Simulation summary

crystal	space group	case	theory	remark	adsorption energy per O atom (against ½ O2, negative if bound, without zero-point energy) [eV]
Cu	Fm-3m, no. 225	free-standing (111) nanofilm (thickness 3.1 nm), 15 layers of atoms, upper face decorated with ordered oxygen adatoms at an areal density of 9 nm⁻²	r2SCAN	not checked against measurements; magnetic here, unlike the bulk, perhaps spuriously	-1.16
NbAs	I4_1md, no. 109	free-standing (100) nanofilm (thickness 0.69 nm), 4 layers of atoms, upper face decorated with ordered oxygen adatoms at an areal density of 2.4 nm⁻²	r2SCAN	not checked against measurements	-5.40